Calculated properties

* CuZn3InS5 (C2221): r²SCAN (remark: no self-trapped carrier was found) E_ST(h⁺) 0.00 eV
* CdHfO₃ (R3̄, No. 148), (0001) slab: r²SCAN specific surface energy 0.75 J/m2
* CdLi₂P₂Zn (R3m, No. 160), (112̄0) slab: r²SCAN valence band maximum below the vacuum level 4.32 eV
* CdPt₁₅Si₂₄ (P3m1, No. 156), dilute Cd impurity: r²SCAN (remark: with the Cd on Si) dissolution energy of the dopant -0.25 eV, dopant solution energy at the solubility limit -0.21 eV, impurity relaxation volume Ω_rel 6.3 Å3, vacancy–solute binding energy E_b -0.16 eV